cubic MoNi2 (Fd-3m, #227) / DFT-PBEsol / energy of formation -0.03 eV per atom
orthorhombic ordered Ge0.1Si0.9 (Imm2, #44) / DFT (LDA) / calculated smallest direct gap 0.636 eV
LiHfRhSn (F-43m) / DFT (LDA) (remark: doubtful) / hole mass (harmonic mean over directions) 0.639 m_e
Mg2AuAg (I-4m2) / PET-OMAD-S (machine-learned potential) / energy of formation -0.39 eV per atom